Simulation summary

r2SCAN+rVV10 predicts that the reaction RuO4 → RuO3* + O* at a full inhibitor layer of isopropanol (bound by iPrOH → C3H7O* + ½ H2; 3.8 per nm²), less one molecule per cell, on clean Ru(0001) (1.57 nm² cell) (remark: not checked against measurements; an unconfirmed saddle) has an energy of the transition state with respect to the separated reactants of -5.53 eV and an inhibitor-induced shift in transition-state energy (inhibited minus uninhibited surface, each at its best site) of -0.27 eV.
r2SCAN+rVV10 predicts that the reaction [C4H9S]* + RuCp2 → C5H5* + [C4H9S]Ru(C5H5) (RuCp2 = bis(cyclopentadienyl)ruthenium) at a full inhibitor layer of butanethiol (bound by BuSH → C4H9S* + ½ H2; 5.6 per nm²) on clean (100) surface of TiN (1.78 nm² cell) (remark: not checked against measurements; from a constrained structure, not a true saddle; the reference layer relaxed to a lower form) has an energy of the transition state with respect to the separated reactants of 6.64 eV and an activation energy Ea referenced to the adsorbed state of 7.09 eV.
optB88-vdW//r2SCAN+rVV10 gives the reaction N-H* + MoOF4 → N-MoF4(OH)* on amorphous Si3N4 surface with 4.3 NH2 nm⁻² and 4.3 NH nm⁻² (1.16 nm² cell) (remark: r2SCAN+rVV10 missed its lab check on barriers; a higher saddle may lie on the way; its edge-sharing tetrahedra may be unusually reactive; one patch of a glass that a learned potential made; the saddle may be that of another motion; the slab has a lower form) an energy of the transition state with respect to the separated reactants of -0.29 eV.
optB88-vdW//r2SCAN+rVV10 gives the reaction Hf(OiPr)4 → C12H27HfO4* + H* (by C-H scission; Hf(OiPr)4 = tetraisopropoxohafnium) at a full inhibitor layer of butanethiol (bound by BuSH → C4H9S* + ½ H2; 6.1 per nm²) on clean Cu(111) (1.48 nm² cell) (remark: not checked against measurements; a surface atom is drawn up, over an unknown barrier; from a constrained structure, not a true saddle) an energy of the transition state with respect to the separated reactants of 2.46 eV, an activation energy Ea referenced to the adsorbed state of 3.49 eV and an inhibitor-induced shift in transition-state energy (inhibited minus uninhibited surface, each at its best site) of 3.16 eV.
r2SCAN+rVV10 gives the reaction [C2H3O2]* + Mo(PhEt)2 → [C2H3O2]Mo(PhEt)* + PhEt (Mo(PhEt)2 = bis(ethylbenzene)molybdenum) at a full inhibitor layer of acetic acid (bound by AcOH + OH* → C2H3O2* + H2O; 3.4 per nm²), less one molecule per cell, on amorphous SiO2 film surface with an areal OH density of 4.1/nm² (1.45 nm² cell) (remark: not checked against measurements; from a constrained structure, not a true saddle; one patch of a glass that a learned potential made; the constraint may raise the top; the products lie above the transition state; the slab has a lower form) an energy of the transition state with respect to the separated reactants of 0.92 eV.
r2SCAN+rVV10 gives the reaction [C4H9S]* + Ru(tmm)(CO)3 → [C4H9S]Ru(tmm)(CO)2* + CO (Ru(tmm)(CO)3 = tricarbonyl(trimethylenemethane)ruthenium) at a full inhibitor layer of butanethiol (bound by BuSH + OH* → C4H9S* + H2O; 2.7 per nm²) on amorphous TiO2 film surface with an areal OH density of 4.1/nm² (1.46 nm² cell) (remark: not checked against measurements; from a constrained structure, not a true saddle; one patch of a glass that a learned potential made) an energy of the transition state with respect to the separated reactants of 0.67 eV and an activation energy Ea referenced to the adsorbed state of 1.43 eV.
rev-vdW-DF2 on r2SCAN+rVV10 geometries gives the reaction B-N + HF → B-F + H-N of one molecule with one B-N bond in sp²-bonded a-BN (lowest found in a search over such bonds) (remark: barely checked against measurements; the glass is a bond-switching model; probably about 0.2 eV too low, to judge by coupled cluster on molecules; the molecule may have easier ways to react) an energy of the transition state with respect to the separated reactants (free molecule and glass) of -0.53 eV.
rev-vdW-DF2//r2SCAN+rVV10 predicts that the reaction [S]* + AlCl3 → Cl* + [S]AlCl2* at a full inhibitor layer of butanethiol (bound by BuSH → C4H9* + S* + ½ H2; 2.7 per nm²) on clean W(110) (1.48 nm² cell) (remark: not checked against measurements; an unconfirmed saddle) has an energy of the transition state with respect to the separated reactants of -0.23 eV and an activation energy Ea referenced to the adsorbed state of 1.47 eV.
rev-vdW-DF2 on r2SCAN+rVV10 geometries predicts that the reaction Si-O + HF → Si-F + H-O of one molecule with one Si-O bond in CH2-bridged OSG (SiCOH) with CH2 at 25% of the bridging sites (modeled as Si32C16O48H32) (at one 1.62 Å bond picked as typical, with the attacked Si bonded to 4 O, and the leaving O to 2 Si at an angle of 144° to the bond) (remark: barely checked against measurements; the glass is a bond-switching model; probably about 0.2 eV too low, to judge by coupled cluster on molecules) has an energy of the transition state with respect to the separated reactants (free molecule and glass) of 0.95 eV and a ΔE‡ relative to the molecule's lowest minimum beside the bond of 1.42 eV.
r2SCAN+rVV10 predicts that the etch step (*Si)2SiBr2 + Br(g) → (*Si)SiBr3 + *Si• (Br• breaking the Si-Si back bond; once the site has reacted with 1 Br2) on Si(100)-(2×1) passivated with one Br per dimer atom (two per dimer) (1.18 nm² cell) (remark: this method missed its lab check on barriers; a barrierless path may exist; a lower path may exist; includes the strain of a crowded layer; one ligand starts as a bridge to another atom; other bonds change too; semilocal DFT tends to lower or remove radicals' barriers; the saddle covers only part of the step; without the halogen atom's spin-orbit coupling) has an ETS − E_separated reactants of 0.16 eV.
optB88-vdW//r2SCAN+rVV10 gives the reaction WCl5 → WCl4* + Cl* on amorphous Al2O3 film surface with an areal OH density of 7.2/nm² (1.11 nm² cell) (remark: r2SCAN+rVV10 missed its lab check on barriers; a higher saddle may lie on the way; an unconfirmed saddle; one patch of a glass that a learned potential made; other bonds change too; the slab has a lower form) an energy of the transition state with respect to the separated reactants of -1.64 eV.
PBE0-D3(BJ) on r2SCAN+rVV10 geometries predicts that the reaction B-C + H2O → B-OH + H-C of one molecule with one B-C bond in amorphous SiBCN with 8% H (modelled as Si28B24N54C8H10) (at one 1.61 Å bond picked as typical, with the attacked B bonded to 2 N and 1 C, and the leaving C to 1 B and 3 Si at angles of 102°, 110° and 132° to the bond) (remark: barely checked against measurements; the glass is a bond-switching model; other bonds change too; this glass's gap and easiest reactions may be those of defects; probably about 0.2 eV too low, to judge by coupled cluster on molecules; a higher saddle may lie on the way) has an energy of the transition state with respect to the separated reactants (free molecule and glass) of 0.96 eV and a ΔE‡ relative to the molecule's lowest minimum beside the bond of 1.60 eV.
HSE06-D3(BJ)//r2SCAN+rVV10 predicts that the reaction O-H* + HfCl4 → O-HfCl3* + HCl at a full inhibitor layer of butylphosphonic acid (bound by BuPO3H2 + OH* → PC4H10O3* + H2O; 4.7 per nm²), less one molecule per cell, on amorphous Ta2O5 film surface with an areal OH density of 4.7/nm² (1.27 nm² cell) (remark: not checked against measurements; an unconfirmed saddle; one patch of a glass that a learned potential made; the reference layer relaxed to a lower form; the slab has a lower form) has an energy of the transition state with respect to the separated reactants of 0.41 eV, an activation energy Ea referenced to the adsorbed state of 2.15 eV and an inhibitor-induced shift in transition-state energy (inhibited minus uninhibited surface, each at its best site) of 1.97 eV.
r2SCAN+rVV10 predicts that the reaction Ru(EtCp)2 → C14H17Ru* + H* (by C-H scission; Ru(EtCp)2 = bis(ethylcyclopentadienyl)ruthenium) at a full inhibitor layer of aniline (bound by aniline → C6H6N* + ½ H2; 2.0 per nm²), less one molecule per cell, on bare Co(0001) (1.47 nm² cell) (remark: not checked against measurements; an unconfirmed saddle) has an energy of the transition state with respect to the separated reactants of -0.70 eV, an activation energy Ea referenced to the adsorbed state of 0.54 eV and an inhibitor-induced shift in transition-state energy (inhibited minus uninhibited surface, each at its best site) of -0.09 eV.
PBE0-D3(BJ) on r2SCAN+rVV10 geometries predicts that the reaction Si-H + H2 → Si-H + H2 of one molecule with one Si-H bond in hydrogenated amorphous silicon, with 10% H (modelled as H12Si108) (at one 1.5 Å bond picked as typical, with the attacked Si bonded to H at 1.50, Si at 2.38, Si at 2.39 and Si at 2.41 Å, and the leaving H to 1 Si) (remark: barely checked against measurements; a learned potential made the glass; other bonds change too; some cells of the glass have a lower form; probably about 0.2 eV too low, to judge by coupled cluster on molecules) has an energy of the transition state with respect to the separated reactants (free molecule and glass) of 2.41 eV.
optB88-vdW//r2SCAN+rVV10 predicts that the reaction [C2H3O2]* + MoCl5 → Cl* + [C2H3O2]MoCl4* at a full inhibitor layer of acetic acid (bound by AcOH + OH* → C2H3O2* + H2O; 5.6 per nm²), less one molecule per cell, on Cu2O(100) with 5.6 bridging OH per nm² (a model of copper's native oxide) (1.43 nm² cell) (remark: not checked against measurements; from a constrained structure, not a true saddle; the constraint may raise the top) has an energy of the transition state with respect to the separated reactants of -0.66 eV and an activation energy Ea referenced to the adsorbed state of 0.41 eV.
r2SCAN on r2SCAN+rVV10 geometries predicts that the reaction Si-O + HF → Si-F + H-O of one molecule with one Si-O bond in BSG dielectric containing four boron atoms per 15 silicon atoms (represented by Si30B8O72) (at one 1.62 Å bond picked for a low transition state, with the attacked Si bonded to 4 O, and the leaving O to 2 Si at an angle of 130° to the bond) (remark: barely checked against measurements; the glass is a bond-switching model; probably about 0.2 eV too low, to judge by coupled cluster on molecules; the attacked bond doesn't fully break) has an energy of the transition state with respect to the separated reactants (free molecule and glass) of 0.74 eV and a ΔE‡ relative to the molecule's lowest minimum beside the bond of 1.09 eV.
PBE0-D3(BJ) on r2SCAN+rVV10 geometries predicts that the reaction Al-N + H2O → Al-OH + H-N of one molecule with one Al-N bond in Al3O3N (amorphous) (lowest found in a search over such bonds) (remark: barely checked against measurements; a learned potential made the glass; probably about 0.2 eV too low, to judge by coupled cluster on molecules; the search is unsure in glasses with a metal; the molecule may have easier ways to react) has an energy of the transition state with respect to the separated reactants (free molecule and glass) of 0.36 eV.
optB88-vdW//r2SCAN+rVV10 predicts that the reaction [C4H9S]* + MoO2Cl2 → Cl* + [C4H9S]MoO2Cl at a full inhibitor layer of butanethiol (bound by BuSH + OH* → C4H9S* + H2O; 5.2 per nm²), less one molecule per cell, on amorphous InGaZnO4 film surface with an areal OH density of 6.9/nm² (1.16 nm² cell) (remark: not checked against measurements; an unconfirmed saddle; one patch of a glass that a learned potential made; the slab has a lower form) has an energy of the transition state with respect to the separated reactants of -0.52 eV and an activation energy Ea referenced to the adsorbed state of 0.13 eV.
optB88-vdW//r2SCAN+rVV10 predicts that the reaction MoO2(acac)2 → C10H13MoO6* + H* (by C-H scission; MoO2(acac)2 = bis(acetylacetonato)dioxomolybdenum) on clean Mo(110) (1.54 nm² cell) (remark: r2SCAN+rVV10 missed its lab check on barriers; other bonds change too) has an energy of the transition state with respect to the separated reactants of -5.74 eV and a largest local barrier along the path, from an on-path minimum of 0.22 eV.
HSE06-D3(BJ)//r2SCAN+rVV10 gives the reaction O-[C5H13O2Si]* + HfCp2Me2 → O-Hf(C5H5)2Me* + [C5H13O2Si]Me* (HfCp2Me2 = bis(cyclopentadienyl)dimethylhafnium) at a full inhibitor layer of trimethoxy(propyl)silane (bound by Si(nPr)(OMe)3 + H* → SiC5H13O2* + CH4O; 2.5 per nm²), less one molecule per cell, on amorphous HfO2 film surface with an areal OH density of 6.7/nm² (1.19 nm² cell) (remark: not checked against measurements; an unconfirmed saddle; one patch of a glass that a learned potential made) an energy of the transition state with respect to the separated reactants of 1.19 eV and an activation energy Ea referenced to the adsorbed state of 2.34 eV.
RPBE//r2SCAN+rVV10 predicts that the reaction Ru(tmm)(CO)3 → C7H5O3Ru* + H* (by C-H scission; Ru(tmm)(CO)3 = tricarbonyl(trimethylenemethane)ruthenium) on bare Pt(111) (1.07 nm² cell) (remark: r2SCAN+rVV10 missed its lab check on barriers; its electronic state is in doubt) has an energy of the transition state with respect to the separated reactants of 0.12 eV.
r2SCAN+rVV10 predicts that the reaction Si-CH3 + H2O → Si-OH + CH4 of one molecule with one Si-CH3 bond in porous organosilicate glass (SiCOH) with two methyl groups to three Si (modelled as Si27C18O45H54) (mean over 3 typical bonds) (remark: barely checked against measurements; the glass is a bond-switching model; probably about 0.2 eV too low, to judge by coupled cluster on molecules) has an energy of the transition state with respect to the separated reactants (free molecule and glass) of 1.82 eV and a ΔE‡ relative to the molecule's lowest minimum beside the bond of 2.22 eV.
PBE0-D3(BJ) on r2SCAN+rVV10 geometries gives the reaction Si-H + H2 → Si-H + H2 of one molecule with one Si-H bond in amorphous SiCN:H with a hydrogen content of 39 at.% (simulation cell Si36N22C28H54) (at one 1.48 Å bond picked as typical, with the attacked Si bonded to 1 H, 1 N and 2 C, and the leaving H to 1 Si) (remark: barely checked against measurements; the glass is a bond-switching model; other bonds change too; probably about 0.2 eV too low, to judge by coupled cluster on molecules) an energy of the transition state with respect to the separated reactants (free molecule and glass) of 2.46 eV and a ΔE‡ relative to the molecule's lowest minimum beside the bond of 2.63 eV.